Task: estimate the r2SCAN result for the recoil ejection of F from the surface of initially bare Si(100), with buckled dimers (p(2×2)), then modified (added F: 8.5 per nm²) (kick along the outward normal to the F atom, which has 1 F-Si bond to the surface and is outermost, 1.18 nm² cell at 0 K) (remark: Bader's method divides the host's own bonds unreliably).
Answer: average QTAIM charge of the Si atoms directly bonded to it before the impulse 0.86 e

Q: What does r2SCAN give for the recoil ejection of OH from the surface of Si0.5Ge0.5(100), with OH on each dimer's Si and H on its Ge, on alternate sides of the row (kick along the outward normal to the group OH as a whole, which has 1 O-Si bond to the surface and whose O lies 0.57 Å below the highest atom, 1.22 nm² cell at 0 K) (remark: Bader's method divides the host's own bonds unreliably)?
A: The average QTAIM charge of the Si atoms directly bonded to it before the impulse is 1.16 e.